First-principles data

Calculations on Sr6Si4Sb7Se (space group #2) (intermediate pair configuration) with r2SCAN yield a d_min(Se–Se) of 4.759 Å.